Computed values

Within Boltzmann equation in r2SCAN+U, with Cr's mass set to 27, AlCrMgO$_{4}$ spinel [Imma] (temperature: 600, mass of: Cr, mass: 27.0) (remark: without scattering by spins) is found to have a lattice thermal conductivity along the b axis at 600 K (BTE, r2SCAN+U) with the atomic mass of one element modified of 18.71 W m⁻¹ K⁻¹ and a r²SCAN+U Boltzmann transport lattice thermal conductivity κ$_{lat}$ along c at 600 K with one element assigned a different mass of 19.12 W m⁻¹ K⁻¹.